Computed values

formula	symmetry	method	magnetic moment per atom [μB/atom]
orthorhombic EuPd$_2$Pt$_2$Ag	Imm2	HSEsol	1.14